Calculated properties

SrMg2N2 (P-3m1), uniaxial [1-100] strain of -0.75% by MN12-SX => theoretical smallest valence-to-conduction band gap at the same k-point 3.088 eV
ScC3O6H3 (R3m), on the lattice of YC3O6H3 by hybrid DFT (HSE06) => theoretical smallest valence-to-conduction band gap at the same k-point 5.170 eV